Compound  System  Functional  Remark  ΔE for host + SbH3(g) → host with Sb in place of one Ti + 3/2 H2(g) + Ti(s) [eV]  Impurity segregation energy, E(this site) − E(same site type 4.6 Å deep) [eV]
Sb in place of one Ti atom 0.6 Å below the Si/Ti-terminated C54-TiSi2(131) surface  axes a < b < c, Sb relaxes off the site  rev-vdW-DF2  this method missed its lab check on pure metals  0.60  -2.47